r2SCAN+rVV10 run on B-substituted wurtzite Al0.67Sc0.33N (12.5% cation-site substitution), stress-free, Al26Sc16B6N48 SQS supercell, one configuration (remark: this method missed its lab check) finished: electromechanical coupling kt² = 17.5 %
r2SCAN+rVV10 run on Hf0.5Zr0.5O2:Ce (Pca2₁, Ce on 6.25% of cation sites), (111)-oriented film at -2% epitaxial strain, biaxial, one Hf15Zr15Ce2O64 special quasirandom structure, uniform switching through the Pbcm phase, oxygen ions passing through the cation planes finished: volume per cation site (at the transition state) = 32.67 Å³, calculated band gap (at the transition state) = 2.38 eV
ωB97X-D3(BJ) run on gaseous Mo((CH3)3CN)2(N(CH3)2)2 finished: dipole moment = 0.44 D
r2SCAN with semicore states run on amorphous InZnO_x (In/Zn = 1/5), O atom (bonded to 1 In and 3 Zn at 1.97 to 2.15 Å), defect-free, melt-quenched sample 2 (remark: such values missed their lab check; a learned potential made the glass) finished: quadrupole coupling C_Q of ¹⁷O = 2.72 MHz
r2SCAN+rVV10 run on hydroxylated cubic bixbyite In2O3(111) (initial bridging OH density 3.4 nm⁻²) at an adsorbed HCl coverage of 1.1 nm⁻², surface area of 1.78 nm² per cell (remark: a rebuilt layer, which a real surface needn't reach) finished: mean Bader charge before the modification (surface O bonded to 1 H of the added atoms) = -1.25 e, mean Bader charge after the modification (surface O bonded to 1 H of the added atoms) = -1.24 e, mean length of the intact back bonds to In before the modification (surface O bonded to 1 H of the added atoms) = 2.141 Å, mean length of the intact back bonds to In after the modification (surface O bonded to 1 H of the added atoms) = 2.333 Å
r2SCAN meta-GGA run on rhodium, N interstitial (N(i)), lowest-energy structure on the migration pathway (remark: the same calculation in PBEsol missed its lab check) finished: relaxation volume = 8.5 Å³
DD-PBE0 on HSE06 geometries run on monoclinic hafnium oxide [No. 14], Ru interstitial (Ru(i)), charge +3, spin 1/2, about Ci symmetry, nucleus: Ru with 6 O at 1.98 to 2.18 Å and 2 Hf at 2.58 Å, part of the defect and with the most spin (remark: transition-metal guests' couplings missed their lab check; the orbital term is left out, and may be large) finished: isotropic ¹⁰¹Ru hyperfine coupling a = 83.3 MHz, axial ¹⁰¹Ru hyperfine coupling b (A∥ = a + 2b) = 35.3 MHz
RPBE run on interstitial C at the asymmetric 86° grain boundary (8 -9 1 5)/(4 -3 -1 -15) in hcp Ru, site ranked 62 of 84 from the most stable by a learned potential, 0.97 solute atoms per nm² (remark: not checked against measurements) finished: segregation energy from its most stable site in bulk Ru (negative if bound) = -0.04 eV
B2GP-PLYP-D3(BJ)//ωB97X-D3(BJ) run on gas-phase ion-pair formation e⁻ + InEt2(hmds) → InEt2⁺ + hmds⁻ + e⁻, hmds: bis(trimethylsilyl)amido (remark: not checked against measurements) finished: thermochemical threshold energy at 0 K = 6.82 eV
rev-vdW-DF2 run on Mo in place of one Ti atom 4.2 Å below the TiN(100) surface finished: height of Mo above the clean surface's top atoms = -4.21 Å, displacement of Mo from the lattice site = 0.03 Å, distance from Mo to the nearest N = 2.15 Å, Bader charge of Mo = 1.40 e, largest displacement of a host atom = 0.09 Å
ωB97M-V/C-PCM//B3LYP-D4 run on Ge–H bond cleavage in Ge(OH)3-H by F⁻ in aqueous solution, explicit solvation by 3 further H2O, 1 mol dm⁻³ etchant, associative mechanism as an alternative to the lowest route found (remark: this method missed its lab check; ωB97M-V's barriers for Ge and SiGe are far above those from measured etch rates) finished: Gibbs energy barrier at 25 °C (largest rise from the reactants or any minimum reached first) = 141.9 kJ/mol
r2SCAN+rVV10 run on polar orthorhombic (Pca21) HfO2 with Be on 3.12% of the cation sites and compensating vacancies on 1.56% of the O sites, (111) film at +2% biaxial strain, one quasi-random Hf31BeO63 cell finished: density = 10.035 g/cm³, effective polar phonon frequency = 287 cm-1
r2SCAN+rVV10 run on single copper adatom on W(110) whose surface layer is a quarter Ir (remark: this method missed its lab check on metal adatoms; the added element's arrangement is assumed) finished: adsorption energy from the free atom (negative if bound) = -3.912 eV
a collision-limit estimate on ωB97M-V//PBE0-D3(BJ) run on the gas-phase reaction AlCl3(NCMe) → AlCl3 + MeCN, NCMe: acetonitrile (remark: not checked against measurements) finished: log10 of an upper bound on the high-pressure rate constant in s⁻¹ (200 °C) = 4.5, log10 of an upper bound on the high-pressure rate constant in s⁻¹ (300 °C) = 6.8, log10 of an upper bound on the high-pressure rate constant in s⁻¹ (400 °C) = 8.4
r2SCAN meta-GGA run on Ge at the Σ5 (310)[001] symmetric tilt grain boundary in bcc Mo, substituting for Mo 1.2 Å from the boundary plane, one solute atom per 0.78 nm² (remark: this method missed its lab check) finished: segregation energy from a substitutional site in bulk Mo (negative if bound) = -0.63 eV
r2SCAN meta-GGA run on Au_Ta substitutional defect in amorphous Cu50Ta50, averaged over sites (remark: a learned potential made the glass) finished: Bader charge of Au = -1.20 e, Bader volume of Au = 20.7 Å³, magnetic moment of Au = 0.0 μB, distance from Au to its nearest atom = 2.57 Å
r2SCAN + a Boltzmann size-effect model run on beta-tungsten monoboride, (011) single crystal, in-plane transport perpendicular to [100], fully diffuse surface scattering (p = 0) (remark: not checked against measurements; its bulk resistivity comes from a calculation that missed its lab check) finished: thin-film resistivity at 295 K (5 nm thick) = 19.4 μΩ cm, thin-film resistivity at 295 K (10 nm thick) = 15.8 μΩ cm, thin-film resistivity at 295 K (20 nm thick) = 13.9 μΩ cm
HSE06-D3(BJ)//r2SCAN+rVV10 run on clean Si(001)-2x1, reaction Si3H8(g) → SiH(SiH3)2* + H* (dissociative adsorption) at the two atoms of one dimer (bare Ge and bare Ge), A = 2.36 nm² per surface cell (remark: not checked against measurements) finished: adsorption energy before reaction (negative if bound) = -1.04 eV, reaction energy (from the separated reactants to the product) = -2.48 eV
r2SCAN with HSE06 band edges run on anatase titanium dioxide [No. 141], Pt interstitial (Pt(i)), each chemical potential set to the energy per atom of the pure element (remark: a lower state may be missing; not checked against measurements) finished: formation energy with Fermi level in mid gap = 1.04 eV, most stable charge with Fermi level in mid gap = 2 e
r2SCAN with semicore states run on amorphous InGaO_x (In/Ga = 1/1), 36 In atoms, defect-free, melt-quenched sample 2 (remark: such values missed their lab check, which had only other elements; a learned potential made the glass) finished: mean size of the quadrupole coupling C_Q of ¹¹⁵In (over all) = 235 MHz, mean size of the quadrupole coupling C_Q of ¹¹⁵In (over the 13 bonded to 5 O) = 238 MHz, mean size of the quadrupole coupling C_Q of ¹¹⁵In (over the 23 bonded to 6 O) = 234 MHz
RPBE-D3//r2SCAN+rVV10 run on AlCl3 adsorbate on hydroxylated α-phase Al2O3(1-102) with surface densities of 4.1 nm⁻² terminal OH and 4.1 nm⁻² bridging OH, undissociated, 0.82 molecules/nm² (remark: not checked against measurements; partly dissociated, with a bond stretched by over 18%; counts from the monomer, though the vapour can be largely dimers; a bond of the surface opens) finished: adsorption energy (negative if bound) = -2.83 eV
r2SCAN+rVV10//PBE0-D3(BJ) run on gas-phase reaction CH3C(CH2)OH → CH2CCH2 + H2O (remark: not checked against measurements) finished: reaction enthalpy at 298 K = 127.9 kJ/mol
HSE06 hybrid DFT run on aluminum nitride, pair made of the Al vacancy and the H interstitial (V(Al)–H(i)), charge +1, spin 3/2, about Cs symmetry, nucleus: Al with 4 N at 1.87 to 1.89 Å, 1.89 Å from the atom with the most spin, mean of 2 alike (remark: a state with opposed spins is lower; the ground state is unsure) finished: quadrupole coupling eQVzz/h of ²⁷Al = 4.23 MHz, field-gradient asymmetry η = 0.16, net spin on the atom (in its Voronoi cell) = 0.000 electrons, net s spin on the atom (in its PAW sphere) = -0.003 electrons, net p spin on the atom (in its PAW sphere) = -0.006 electrons, net d spin on the atom (in its PAW sphere) = 0.004 electrons
DFT (PBEsol) run on polar orthorhombic (Pca21) ZrO2 with Ni on 9.38% of the cation sites and compensating vacancies on 4.69% of the O sites, zero pressure, single Zr29Ni3O61 SQS realization, uniform (no nucleation or domain walls) switching through the tetragonal phase (remark: not checked against measurements) finished: energy of the reversed state relative to the start, with the dopants left in place = 9.5 meV per formula unit, spontaneous polarization (half the charge switched along c) = 40.4 μC/cm²